Computed values

HSE06 on r²SCAN geometries run on amorphous In-Ga-Zn oxide (In:Ga:Zn = 3:2:1), O atom (of a hydroxyl; neighbours In at 2.21 Å (which has 6 O), In at 2.22 Å (5 O), In at 2.55 Å (4 O); H at 0.969 Å; 0.97 Å from the defect) at interstitial H (charge -1; as a hydroxyl; nearest metals In at 2.6 Å, Ga at 2.6 Å, In at 2.6 Å, In at 2.6 Å and Ga at 2.9 Å) (remark: such values missed their lab check; a learned potential made the glass; it may ionize in a larger cell; metals trap two of the electrons, and in HSE06 such forms are almost never as stable as charge +1) finished: quadrupole coupling C_Q of ¹⁷O = -6.65 MHz, field-gradient asymmetry η = 0.15
r²SCAN with semicore states run on a-GaZnO (Ga:Zn = 1:5), O atom (bonded to 4 Zn at 1.93 to 1.96 Å), non-defective cell, melt-quench realization 6 (remark: such values missed their lab check; a learned potential made the glass; the sign means little, as η is near 1) finished: quadrupole coupling C_Q of ¹⁷O = 1.41 MHz
LAK on r²SCAN geometries run on a-InGaO (In:Ga = 2:1), O atom (bonded to 1 In and 2 Ga; to 2 In and 2 Ga without the defect; 2.83 Å from the defect) at an O vacancy (charge +2; the missing O was bonded to 2 In and 1 Ga; nearest metals Ga at 2.6 Å, In at 2.6 Å, In at 2.8 Å, In at 3.2 Å and In at 3.4 Å) (remark: such values missed their lab check; a learned potential made the glass; includes a lasting rearrangement of the glass) finished: quadrupole coupling C_Q of ¹⁷O = 5.20 MHz
DFT (r2SCAN) run on a-GaZnO (Ga:Zn = 2:1), O atom (bonded to 2 Ga and 1 Zn; 3.08 Å from the defect) at interstitial H (charge -1; as a hydroxyl; nearest metals Ga at 2.4 Å, Zn at 2.7 Å, Ga at 2.7 Å, Ga at 3.0 Å and Zn at 3.1 Å) (remark: such values missed their lab check; a learned potential made the glass; metals trap two of the electrons) finished: quadrupole coupling C_Q of ¹⁷O = 4.96 MHz, field-gradient asymmetry η = 0.38
HSE06 on r²SCAN geometries run on a-GaZnO (Ga:Zn = 5:1), O atom (bonded to 3 Ga; 3.19 Å from the defect) at two interstitial H from a split H2 (charge 0; as one H on metal and a hydroxyl; the metals nearest to either H are Ga at 1.6 Å, Ga at 2.4 Å, Ga at 2.5 Å, Zn at 2.8 Å and Ga at 3.0 Å) (remark: such values missed their lab check; a learned potential made the glass) finished: quadrupole coupling C_Q of ¹⁷O = 6.03 MHz
LAK on r²SCAN geometries run on In-Ga-Zn oxide (amorphous, 5:1:6 metal atomic ratio), O atom (bonded to 1 Ga and 3 Zn; 3.68 Å from the defect) at an O vacancy (charge 0; the missing O was bonded to 2 In and 2 Zn; nearest metals In at 1.8 Å, In at 1.9 Å, Zn at 2.0 Å, Zn at 2.6 Å and Ga at 3.7 Å) (remark: such values missed their lab check; a learned potential made the glass) finished: quadrupole coupling C_Q of ¹⁷O = -1.67 MHz
LAK on r²SCAN geometries run on amorphous In-Ga-Zn oxide (In:Ga:Zn = 1:1:2), O atom (bonded to 1 Ga and 3 Zn; 3.41 Å from the defect) at an O vacancy holding one H (charge -1; as H on metal; the missing O was bonded to 2 Ga and 1 Zn; nearest metals Ga at 1.5 Å, Ga at 1.7 Å, Zn at 2.1 Å, Zn at 3.2 Å and Zn at 3.4 Å) (remark: such values missed their lab check; a learned potential made the glass; metals trap two of the electrons, and in HSE06 such forms are almost never as stable as charge +1) finished: quadrupole coupling C_Q of ¹⁷O = -1.94 MHz
r²SCAN with semicore states run on amorphous In-Ga-Zn oxide (In:Ga:Zn = 1:4:1), O atom (bonded to 2 Ga and 1 Zn at 1.83 to 1.99 Å) (the higher in coupling of 2 such), defect-free, quenched sample 7 (remark: such values missed their lab check; a learned potential made the glass) finished: quadrupole coupling C_Q of ¹⁷O = 6.30 MHz
LAK on r²SCAN geometries run on amorphous In-Zn oxide (In:Zn = 1:1), O atom (bonded to 1 In and 2 Zn at 1.85 to 2.02 Å), defect-free, quenched sample 6 (remark: such values missed their lab check; a learned potential made the glass) finished: quadrupole coupling C_Q of ¹⁷O = 4.47 MHz
LAK on r²SCAN geometries run on In-Ga-Zn oxide (amorphous, 1:2:1 metal atomic ratio), O atom (bonded to 1 In, 2 Ga and 1 Zn; 3.69 Å from the defect) at an O vacancy (charge 0; the missing O was bonded to 2 Ga and 1 Zn; nearest metals Ga at 1.6 Å, Ga at 1.9 Å, Zn at 2.6 Å, Ga at 3.0 Å and Ga at 3.1 Å) (remark: such values missed their lab check; a learned potential made the glass) finished: quadrupole coupling C_Q of ¹⁷O = 1.22 MHz
HSE06 on r²SCAN geometries run on amorphous In-Ga-Zn oxide (In:Ga:Zn = 2:1:3), O atom (bonded to 1 In, 1 Ga and 2 Zn; 2.72 Å from the defect) at an O vacancy (charge +2; the missing O was bonded to 3 In and 1 Zn; nearest metals In at 2.2 Å, Zn at 2.4 Å, In at 2.4 Å, In at 2.5 Å and Zn at 2.8 Å) (remark: such values missed their lab check; a learned potential made the glass; the sign means little, as η is near 1) finished: quadrupole coupling C_Q of ¹⁷O = -2.93 MHz
DFT (r2SCAN) run on a-InGaO (In:Ga = 1:2), O atom (bonded to 1 In and 2 Ga; 3.09 Å from the defect) at an O vacancy (charge +2; the missing O was bonded to 2 In and 1 Ga; nearest metals In at 1.6 Å, Ga at 2.6 Å, In at 2.6 Å, Ga at 3.1 Å and Ga at 3.6 Å) (remark: such values missed their lab check; a learned potential made the glass; includes a lasting rearrangement of the glass) finished: quadrupole coupling C_Q of ¹⁷O = 6.20 MHz, field-gradient asymmetry η = 0.07
HSE06 on r²SCAN geometries run on amorphous In-Ga-Zn oxide (In:Ga:Zn = 10:1:1), O atom (bonded to 3 In and 1 Zn; 3.76 Å from the defect) at interstitial H (charge -1; as H on metal; nearest metals Zn at 1.9 Å, Ga at 2.0 Å, In at 2.1 Å, In at 3.1 Å and In at 3.1 Å) (remark: such values missed their lab check; a learned potential made the glass; usually not the lowest form at this charge) finished: quadrupole coupling C_Q of ¹⁷O = -1.97 MHz
HSE06 on r²SCAN geometries run on a-InZnO (In:Zn = 1:2), O atom (bonded to 4 Zn; 3.03 Å from the defect) at two interstitial H from a split H2 (charge 0; as one H on metal and a hydroxyl; the metals nearest to either H are Zn at 1.6 Å, Zn at 2.4 Å, Zn at 2.4 Å, Zn at 2.5 Å and In at 2.6 Å) (remark: such values missed their lab check; a learned potential made the glass) finished: quadrupole coupling C_Q of ¹⁷O = 2.27 MHz
LAK on r²SCAN geometries run on In-Ga-Zn oxide (amorphous, 3:1:2 metal atomic ratio), O atom (bonded to 4 In; 3.86 Å from the defect) at an O vacancy holding two H (charge 0; as two H on metals; the missing O was bonded to 1 In and 2 Zn; nearest metals Zn at 2.0 Å, In at 2.0 Å, Zn at 2.3 Å, In at 3.2 Å and Ga at 3.5 Å) (remark: such values missed their lab check; a learned potential made the glass) finished: quadrupole coupling C_Q of ¹⁷O = 2.54 MHz
LAK on r²SCAN geometries run on a-InGaO (In:Ga = 1:5), O atom (bonded to 3 Ga; 2.71 Å from the defect) at an O vacancy (charge +2; the missing O was bonded to 4 Ga; nearest metals Ga at 2.2 Å, Ga at 2.3 Å, Ga at 3.1 Å, Ga at 3.1 Å and Ga at 3.1 Å) (remark: such values missed their lab check; a learned potential made the glass; includes a lasting rearrangement of the glass) finished: quadrupole coupling C_Q of ¹⁷O = 4.32 MHz
HSE06 on r²SCAN geometries run on amorphous Ga-Zn oxide (Ga:Zn = 1:1), O atom (bonded to 2 Ga and 2 Zn; 3.91 Å from the defect) at interstitial H (charge +1; as a hydroxyl; nearest metals Zn at 2.4 Å, Zn at 2.4 Å, Zn at 2.6 Å, Ga at 2.7 Å and Zn at 2.7 Å) (remark: such values missed their lab check; a learned potential made the glass; includes a lasting rearrangement of the glass) finished: quadrupole coupling C_Q of ¹⁷O = -3.18 MHz
r²SCAN with semicore states run on In-Ga-Zn oxide (amorphous, 2:3:1 metal atomic ratio), O atom (bonded to 1 In and 2 Ga at 1.86 to 2.27 Å), non-defective cell, melt-quench realization 5 (remark: such values missed their lab check; a learned potential made the glass) finished: quadrupole coupling C_Q of ¹⁷O = 5.74 MHz
HSE06 on r²SCAN geometries run on a-InGaO (In:Ga = 1:1), O atom (bonded to 3 In and 1 Ga; 3.80 Å from the defect) at two interstitial H from a split H2 (charge 0; as one H on metal and a hydroxyl; the metals nearest to either H are In at 1.8 Å, Ga at 2.3 Å, In at 2.7 Å, In at 2.7 Å and In at 2.8 Å) (remark: such values missed their lab check; a learned potential made the glass; the sign means little, as η is near 1) finished: quadrupole coupling C_Q of ¹⁷O = 2.73 MHz
HSE06 on r²SCAN geometries run on In-Ga-Zn oxide (amorphous, 1:3:6 metal atomic ratio), O atom (bonded to 1 Ga and 2 Zn; 2.72 Å from the defect) at interstitial H (charge -1; as H on metal; nearest metals Zn at 1.6 Å, Zn at 1.8 Å, Ga at 2.5 Å, Zn at 3.1 Å and Zn at 3.3 Å) (remark: such values missed their lab check; a learned potential made the glass; usually not the lowest form at this charge) finished: quadrupole coupling C_Q of ¹⁷O = 5.47 MHz
LAK on r²SCAN geometries run on In-Ga-Zn oxide (amorphous, 4:1:1 metal atomic ratio), O atom (bonded to 1 In, 1 Ga and 1 Zn; 3.29 Å from the defect) at an O vacancy holding two H (charge +2; as one H on metal and a hydroxyl; the missing O was bonded to 3 In and 1 Zn; nearest metals In at 2.1 Å, In at 2.3 Å, Zn at 2.3 Å, In at 2.6 Å and Ga at 3.3 Å) (remark: such values missed their lab check; a learned potential made the glass) finished: quadrupole coupling C_Q of ¹⁷O = 5.48 MHz
DFT (r2SCAN) run on a-InZnO (In:Zn = 2:1), O atom (bonded to 2 In and 1 Zn; 2.89 Å from the defect) at an O vacancy holding two H (charge +2; as one H on metal and a hydroxyl; the missing O was bonded to 4 In; nearest metals In at 1.9 Å, In at 2.4 Å, In at 2.5 Å, In at 2.9 Å and Zn at 3.5 Å) (remark: such values missed their lab check; a learned potential made the glass) finished: quadrupole coupling C_Q of ¹⁷O = 4.72 MHz, field-gradient asymmetry η = 0.53
LAK on r²SCAN geometries run on amorphous In-Ga-Zn oxide (In:Ga:Zn = 3:1:1), O atom (bonded to 1 In, 1 Ga and 2 Zn at 1.87 to 2.12 Å), defect-free, quenched sample 5 (remark: such values missed their lab check; a learned potential made the glass) finished: quadrupole coupling C_Q of ¹⁷O = -1.95 MHz
DFT (r2SCAN) run on In-Ga-Zn oxide (amorphous, 1:3:2 metal atomic ratio), O atom (bonded to 2 In, 1 Ga and 1 Zn; 3.12 Å from the defect) at interstitial H (charge -1; as H on metal; nearest metals Zn at 1.8 Å, In at 2.0 Å, Zn at 2.0 Å, Ga at 3.1 Å and Zn at 3.6 Å) (remark: such values missed their lab check; a learned potential made the glass; usually not the lowest form at this charge; includes a lasting rearrangement of the glass) finished: quadrupole coupling C_Q of ¹⁷O = 2.53 MHz, field-gradient asymmetry η = 0.58
LAK on r²SCAN geometries run on a-GaZnO (Ga:Zn = 1:2), O atom (bonded to 4 Zn at 1.93 to 2.04 Å), non-defective cell, melt-quench realization 5 (remark: such values missed their lab check; a learned potential made the glass) finished: quadrupole coupling C_Q of ¹⁷O = 3.22 MHz
r²SCAN with semicore states run on In-Ga-Zn oxide (amorphous, 1:1:4 metal atomic ratio), O atom (bonded to 4 Zn at 1.90 to 2.09 Å), non-defective cell, melt-quench realization 5 (remark: such values missed their lab check; a learned potential made the glass) finished: quadrupole coupling C_Q of ¹⁷O = -2.27 MHz
HSE06 on r²SCAN geometries run on a-InZnO (In:Zn = 1:5), O atom (bonded to 3 In and 1 Zn; 3.87 Å from the defect) at an O vacancy holding two H (charge +2; as one H on metal and a hydroxyl; the missing O was bonded to 2 In and 2 Zn; nearest metals Zn at 1.9 Å, Zn at 1.9 Å, In at 2.6 Å, In at 2.9 Å and Zn at 3.3 Å) (remark: such values missed their lab check; a learned potential made the glass) finished: quadrupole coupling C_Q of ¹⁷O = -2.59 MHz
LAK on r²SCAN geometries run on a-InGaZnO4 (cooling rate 270 K/ps), O atom (bonded to 3 In and 1 Zn; 3.08 Å from the defect) at an O vacancy with one H 4.0 Å away (charge +1; as H on metal; the missing O was bonded to 1 In and 2 Zn; the metals nearest to the vacant site are Zn at 1.8 Å, In at 2.2 Å, Zn at 2.3 Å, In at 2.8 Å and Ga at 3.1 Å) (remark: such values missed their lab check; a learned potential made the glass; includes a lasting rearrangement of the glass; the sign means little, as η is near 1) finished: quadrupole coupling C_Q of ¹⁷O = -1.85 MHz
DFT (r2SCAN) run on amorphous In-Ga-Zn oxide (In:Ga:Zn = 2:1:2), O atom (bonded to 1 In and 2 Zn; 3.03 Å from the defect) at an O vacancy holding two H (charge 0; as two H on metals; the missing O was bonded to 2 In and 1 Zn; nearest metals Zn at 2.0 Å, In at 2.1 Å, Zn at 2.9 Å, In at 3.1 Å and Zn at 3.4 Å) (remark: such values missed their lab check; a learned potential made the glass; includes a lasting rearrangement of the glass) finished: quadrupole coupling C_Q of ¹⁷O = 5.40 MHz, field-gradient asymmetry η = 0.26